DFT (PBEsol) gives Mo<sub>3</sub>O (space group P-31c) (pressure: 1.5 GPa) an a-axis lattice constant of 4.968 angstrom, a lattice constant c of 9.739 angstrom, a crystallographic density D<sub>x</sub> of 9.695 g/cm3, an average nearest-neighbor distance of 2.151 angstrom, a minimum first-shell distance around O of 2.146 angstrom and a longest O bond length in the first coordination shell of 2.187 angstrom.

DFT (PBE) predicts that Zr<sub>2</sub>Co<sub>21</sub>C<sub>6</sub> (space group Fm-3m) has an a-axis lattice constant of 10.45 angstrom.

DFT (r2SCAN) gives PbIrPAs (space group P3m1) an a-axis lattice constant of 3.731 angstrom, a lattice constant c of 8.323 angstrom, a crystallographic density D<sub>x</sub> of 8.364 g/cm3, an average nearest-neighbor distance of 2.418 angstrom, a minimum first-shell distance around P of 2.244 angstrom and a longest P bond length in the first coordination shell of 2.244 angstrom.

DFT (PBE) gives ordered Sn<sub>0.3</sub>Ge<sub>0.7</sub> (space group R3m) (+1.5% isotropic strain within the (0001) plane) an a-axis lattice constant of 4.316 angstrom, a lattice constant c of 52.56 angstrom, a crystallographic density D<sub>x</sub> of 5.079 g/cm3, an average nearest-neighbor distance of 2.586 angstrom, a minimum first-shell distance around Sn of 2.661 angstrom and a longest Sn bond length in the first coordination shell of 2.793 angstrom.